Calculated properties

crystal, case, functional, remark, electronic reaction energy [eV], reaction free energy with each gas at 1 bar (200 °C) [eV], reaction free energy with each gas at 1 bar (300 °C) [eV], reaction free energy with each gas at 1 bar (400 °C) [eV]
reaction Ru(tmm)(CO)3(g) + 6 Al(C2H5)3(g) → RuAl6(s) + CH3C(CH2)CH3(g) + 10 C2H4(g) + 8 C2H6(g) + 3 CO(g), tmm: trimethylenemethane, RPBE//rev-vdW-DF2, "this method missed its lab check, putting depositions too far uphill", -0.10, -9.84, -11.73, -13.57
reaction Mo(acac)3(g) + 3/4 NH3(g) → Mo(s) + 3 CH3CHO(g) + 21/8 C2H4(g) + 3/4 HCN(g) + 3 CO(g), acac: acetylacetonate, rev-vdW-DF2, "this method missed its lab check, putting depositions too far uphill", 8.94, 2.18, 0.92, -0.33
the reaction 2 Ru(chd)(CO)3(g) + 3 SiH3N(CH3)2(g) → Ru2Si3(s) + 2 C6H6(g) + 3 CH3NCH2(g) + 6 CO(g) + 8 H2(g), "chd: 1,3-cyclohexadiene", rev-vdW-DF2, "this method missed its lab check, putting depositions too far uphill", 6.06, -4.10, -5.90, -7.71
reaction Ru(acac)2(CO)2(g) + 2 Al(CH3)3(g) → Ru(s) + 2 Al(acac)(CH3)2(g) + 3/4 Hacac(g) + 1/4 CO2(g), "Hacac: acetylacetone (enol), acac: acetylacetonate", RPBE//rev-vdW-DF2, "this method missed its lab check, putting depositions too far uphill", -4.00, -3.53, -3.46, -3.39